Computed values

## MgNbVO2F8 (space group Cm)
DFT-LDA results
theoretical band-gap energy: 2.60 eV

## Cu4Si (space group I4/m)
PET-MAD-S 1.6 (machine-learned potential) results
C44: 77.28 GPa
isotropic Poisson ratio (VRH): 0.335
polycrystalline longitudinal elastic wave velocity vl: 5.087 km/s
vt (polycrystal): 2.534 km/s
Debye temperature ΘD from the average sound velocity: 374.3 K

## WMo2 (space group P-1), -1.5% biaxial strain in the (010) plane
EAM (force field) results
lowest optical phonon frequency at Γ (imaginary shown as negative): 120.7 cm-1

## BaAl2Te4 (space group Cccm)
MS-B86bl results
electron band mass: 0.34 m₀

## ordered Hg0.4Zn0.6S (space group R3m)
DFT (PBEsol) results
compression modulus: 69 GPa

## K2CdBr2Cl2 (space group C2/m)
HSE06 hybrid DFT results
theoretical lowest direct bandgap: 4.741 eV

## H2AlI5 (space group P1)
rVV10 results
cell volume per atom: 33.5 Å³ per atom

## TiIrRhCu (space group Pmmm)
HSE06 hybrid DFT results
DOS within ~0.2 eV of EF: 0.651 states/eV per atom
Fermi velocity averaged over the Fermi surface: 3.623 10⁵ m/s

## Pb4Cd2S3Se3 (space group C2/m)
MACE-MPA-0 (machine-learned potential) results
ΔEf: -0.52 eV atom⁻¹

## SrZn2GaGe (space group Fmm2)
vdW-DF3-opt2 results
cell volume per atom: 19.9 Å³ per atom

## CaZnAsF (space group P4/nmm)
DFT (PBEsol) results
remark: doubtful
orientationally averaged effective hole mass (harmonic average): 0.344 m₀

## Ca2CuZn3 (space group R-3m)
HSE06 hybrid DFT results
DOS within ~0.2 eV of EF: 0.463 states/eV per atom